Computed values

SevenNet-0 (machine-learned potential) predicts that NaInSnF6 (P312) (-0.5% biaxial strain in the (0001) plane) has a ΔE vs. the undeformed cell of 0.134 meV atom⁻¹ and a mean biaxial stress (tension positive) of -0.233 GPa. PET-OMat-S+D3(BJ) (machine-learned potential) gives chalcopyrite ZnGeN2 (+0.5% biaxial strain parallel to (001)) a ΔE vs. the undeformed cell of 0.386 meV atom⁻¹ and a mean biaxial stress (tension positive) of 1.057 GPa. DFT (r2SCAN) gives LuCuO2 (P63/mmc) (-0.5% biaxial strain in the (10-10) plane) a ΔE vs. the undeformed cell of 0.666 meV atom⁻¹ and a mean biaxial stress (tension positive) of -1.484 GPa. optB86b-vdW predicts that Al2Ga2As3Sb (C2, monoclinic) (-3% biaxial strain parallel to (001)) has a ΔE vs. the undeformed cell of 17.05 meV atom⁻¹ and a mean biaxial stress (tension positive) of -3.756 GPa. PET-MAD-S 1.6 (machine-learned potential) predicts that zinc-blende BN (+2.4% (110) biaxial strain, out-of-plane dimension fixed) has a ΔE vs. the undeformed cell of 20.23 meV atom⁻¹ and a mean biaxial stress (tension positive) of 21.74 GPa. DFT (r2SCAN) predicts that HgAg2GeS2Te2 (C2, monoclinic) (uniaxial ε_[010] = -4.5%, ε⊥ = 0) has a ΔE vs. the undeformed cell of 9.335 meV atom⁻¹ and a σ (uniaxial, tension positive) of -2.460 GPa. GFN1-xTB (tight binding) gives GaO (Immm, orthorhombic) (+4.5% biaxial strain parallel to (001)) (remark: doubtful: it relaxed to a cell whose proportions differ from the given one's by over 8%) a ΔE vs. the undeformed cell of 27.87 meV atom⁻¹ and a mean biaxial stress (tension positive) of 6.512 GPa. PET-OMat-S (machine-learned potential) gives TiBaF6 (R-3m, rhombohedral) (under uniaxial strain of +1.2% in the [11-20] direction) a ΔE vs. the undeformed cell of 0.377 meV atom⁻¹ and a σ (uniaxial, tension positive) of 0.666 GPa. AM05 predicts that AlInP2 (P-4m2, tetragonal) (+1% biaxial strain parallel to (001)) has a ΔE vs. the undeformed cell of 1.438 meV atom⁻¹ and a mean biaxial stress (tension positive) of 1.039 GPa. DFT (r2SCAN) predicts that CsKWO2F4 (Cm) (+1.5% biaxial strain in the (001) plane) has a ΔE vs. the undeformed cell of 1.015 meV atom⁻¹ and a mean biaxial stress (tension positive) of 0.580 GPa. rev-vdW-DF2 gives rhombohedral WS2 (under uniaxial strain of +2.4% in the [1-100] direction) a ΔE vs. the undeformed cell of 6.847 meV atom⁻¹ and a σ (uniaxial, tension positive) of 5.129 GPa. DFT-LDA gives Al3Ga2P4As (Imm2, orthorhombic) (+2.4% biaxial strain parallel to (010)) a ΔE vs. the undeformed cell of 12.77 meV atom⁻¹ and a mean biaxial stress (tension positive) of 4.139 GPa. DFT (r2SCAN) gives Pd2Ti2GeSi (R3m, rhombohedral) (+1.2% biaxial strain parallel to (0001)) a ΔE vs. the undeformed cell of 4.314 meV atom⁻¹ and a mean biaxial stress (tension positive) of 3.348 GPa. DFT (r2SCAN) gives CaSrSb4 (P-1, triclinic) (+0.5% biaxial strain parallel to (001)) a ΔE vs. the undeformed cell of 0.357 meV atom⁻¹ and a mean biaxial stress (tension positive) of 0.382 GPa. PBE0-1/3 predicts that SnPbSSe (R3m, rhombohedral) (+1.6% biaxial strain parallel to (0001)) has a ΔE vs. the undeformed cell of 0.611 meV atom⁻¹ and a mean biaxial stress (tension positive) of 1.221 GPa. revTPSS predicts that GeSi7 (I-42m, tetragonal) (+3% (001) biaxial strain, out-of-plane dimension fixed) has a ΔE vs. the undeformed cell of 17.72 meV atom⁻¹ and a mean biaxial stress (tension positive) of 5.728 GPa.